{"compound": "Ba3Pt7Cu2", "space_group": "R-3m", "method": "DFT-r2SCAN", "DOS at EF [per eV per atom]": 0.38}
{"compound": "monoclinic SnSc₂K₂Se₆", "space_group": "C2/m", "method": "r2SCAN+rVV10", "volume per atom [Å^3/atom]": 28}
{"compound": "monoclinic Ga₂Y₅", "space_group": "C2/c", "method": "DFT-r2SCAN", "Y 4d electron count per atom (filled states)": 1.9, "centroid of the occupied Y 4d PDOS (EF = 0) [eV]": -1.23, "Ga 4s electron count per atom (filled states)": 1.2, "centroid of the occupied Ga 4s PDOS (EF = 0) [eV]": -6.18, "Ga 4p electron count per atom (filled states)": 2.7, "centroid of the occupied Ga 4p PDOS (EF = 0) [eV]": -1.49}
{"compound": "Ca3Cu3(AsO4)4", "space_group": "C2", "method": "r2SCAN+U", "Weiss constant θ [K]": -20}
{"compound": "C14H14N2O4S", "space_group": "P-1", "method": "r2SCAN+rVV10 shifted to the HSE06 gap", "energy at which direct absorption first reaches 1 per micrometre [eV]": 2.83, "theoretical absorption edge offset above Eg [eV]": 0.05, "energy at which direct absorption first reaches 10 per micrometre [eV]": 2.89, "589 nm absorption coefficient due to k-conserving transitions [per μm]": 0.00, "ideal solar conversion efficiency of a 0.5 micron thick PV cell without phonon-assisted absorption [%]": 6.0}
{"compound": "monoclinic TaOI₂", "space_group": "C2/m", "method": "r2SCAN+rVV10", "in-plane conduction-band effective mass [m0]": 0.63, "electron density-of-states effective mass [m0]": 1.1, "NC (300 K) [per cm³]": 2.9e+19, "energy difference between the first and second conduction bands [eV]": 0.39, "hole effective mass mp* [m0]": 1.8, "in-plane mh* [m0]": 1.6}
{"compound": "tetragonal Sn₃Yb₅", "space_group": "I4/mcm", "method": "DFT-r2SCAN", "Bader partial charge averaged over Yb sites [e]": 1.18, "Bader partial charge averaged over Sn sites [e]": -1.96}
{"compound": "monoclinic Au₂Pd₈Te", "space_group": "C2/m", "method": "DFT-r2SCAN", "unscreened Drude plasma energy [eV]": 4.03, "minimum unscreened plasma energy over polarizations [eV]": 3.70, "Q_LSP (−ε′/ε″) at 633 nm": 0.45, "solar absorptivity of the opaque material [%]": 34, "visible light transmission (VLT) through a 10 nm film [%]": 24, "width of the photon-energy range with hyperbolic dispersion [eV]": 0.00}
{"compound": "GeHTe", "space_group": "P-1", "method": "r2SCAN+rVV10", "effective mass of electrons [m0]": 0.14}
{"compound": "HfTaN3", "space_group": "Pnma", "method": "DFT-r2SCAN", "B/G": 2.14, "longitudinal elastic wave velocity (vl) [km s⁻¹]": 5.96, "speed of sound (transverse waves) [km s⁻¹]": 3.20, "average sound velocity [km s⁻¹]": 3.57, "ΘD [K]": 485, "κ_min [W/(m K)]": 1.4}
{"compound": "hexagonal TcMg₃H₇", "space_group": "P6₃/mmc", "method": "DFT-r2SCAN", "ΔHf [eV atom⁻¹]": -0.3}
{"compound": "hexagonal MoTaSi", "space_group": "P6̄2m", "method": "DFT-r2SCAN", "unscreened Drude plasma energy [eV]": 2.38, "minimum unscreened plasma energy over polarizations [eV]": 1.91, "ħω of the lowest plasmon [eV]": 22.32, "solar absorptivity of the opaque material [%]": 45, "visible light transmission (VLT) through a 10 nm film [%]": 13, "width of the photon-energy range with hyperbolic dispersion [eV]": 0.00}